According to r2SCAN, monoclinic NaLa₂SbO₆ (112) [P2₁/c] has a surface energy γ of 1.13 J/m2. At the r2SCAN level, AlB2-type GdB₂ (11-21) shows a surface energy γ of 1.60 J/m2.